r2SCAN run on KB4CN3 (Cmcm, orthorhombic), neutral point defect V_N, in the nitrogen-rich limit finished: ΔE_f = 7.22 eV
r2SCAN+rVV10 run on Hg3Zn3Se4S2 (P-4m2) finished: net spin moment = 0.00 μ_B/atom
r2SCAN run on Y2Zn3N4 (P21/m, monoclinic) finished: G = 75 GPa, Young modulus = 192 GPa
r2SCAN+rVV10 run on RbW2O6F (C2, monoclinic) finished: volume per atom = 15.2 A^3/atom
r2SCAN run on ScRhSi (Pnma) finished: formation energy per atom = -1.17 eV atom⁻¹
r2SCAN run on Ni2Ga2Al(02-21) surface (P-3m1, trigonal), spin polarisation off finished: surface energy = 1.73 J/m²
r2SCAN run on ZrC (P63/mmc, hexagonal) finished: theoretical density = 6.56 g/cc, cohesive energy = 7.55 eV atom⁻¹, density of states at the Fermi energy = 0.14 per eV per atom [measured: ZrC (Fm-3m): density = 6.7 g/cm³ (ceramic, bulk density), cohesive energy = 360 kcal/mol]
r2SCAN run on W2ReSi6 (Fmmm, orthorhombic) finished: bulk elastic modulus = 237 GPa
r2SCAN run on Co7Pt3 (C2/m, monoclinic) finished: volume per atom = 12.4 A^3/atom
r2SCAN run on stannite-type CuZn2InSe4(110) surface finished: surface energy = 0.42 J/m²
a learned potential, on slabs that it relaxed and DFT didn't run on LaNb2O6 (Pmma, orthorhombic) finished: ⟨γ⟩_Wulff (MLIP-relaxed slabs, not DFT-relaxed) = 1.28 J/m², relative area of the predominant {hkl} family on the equilibrium crystal shape (ECS), from MLIP-optimized slabs without DFT reoptimization = 21 %, equilibrium crystal shape (ECS) flatness (slabs relaxed by ML potential, not DFT) = 1.01, Wulff shape elongation (MLIP-relaxed slabs, no DFT relaxation) = 1.02, sphericity Ψ of the Wulff construction from slabs optimized with a machine-learned interatomic potential and not with DFT = 0.95
r2SCAN run on Li4Sr3CaGa3AlN8 (Pm, monoclinic) finished: formation energy per atom = -0.86 eV atom⁻¹
r2SCAN+rVV10 run on RbSnGeSiP3 (Cmc21, orthorhombic) finished: formation energy per atom = -0.33 eV atom⁻¹
r2SCAN run on Zr6GeSb(111) surface (P-4, tetragonal) finished: surface energy = 1.68 J/m²
the RPA on parting layers (on PBEsol's orbitals, with r2SCAN+rVV10's spacing and relaxation) run on Li2VO3(OH) (P21, monoclinic) finished: RPA exfoliation energy = 26.2 meV/Å²
r2SCAN run on MgZr7TaAl2Pb4N4 (Pm, monoclinic) finished: volume per atom = 18.9 A^3/atom
r2SCAN run on CaIrO4 (P21, monoclinic), neutral point defect V_O, in the oxygen-rich limit finished: ΔE_f = 1.79 eV
band alignment in G0W0 (on r2SCAN's bands) run on Be3N2 (P63/mmc), (10-10) surface finished: G₀W₀ ionization energy (IE) of the lowest-energy facet = 6.56 eV, depth of the G0W0 conduction band minimum below the vacuum level at the most stable surface = 1.10 eV
the study of adsorption in HSE06+D4 (starting from r2SCAN's structures) run on Zr3N2 (R-3c), (01-12) surface finished: HSE06-D4 E_ad of H = -1.32 eV, HSE06-D4 E_ad of N = -2.49 eV, HSE06+D4 adsorption energy difference (H minus N) = 1.17 eV
r2SCAN run on Fe4N3(100) surface (I4/mmm, tetragonal) finished: surface energy = 1.20 J/m²
HSE06 run on CaSn2O5 (Cmcm, orthorhombic) finished: volume per atom = 14.2 A^3/atom
PBEsol run on Sc4Hf2C5 (C2/m, monoclinic) finished: calculated bandgap energy = 0.00 eV
HSE06 run on Re2Se3S (P-1, triclinic) finished: calculated bandgap energy = 1.86 eV
r2SCAN run on Ni2PtAl3 (Cmmm, orthorhombic) finished: net spin moment = 0.00 μ_B/atom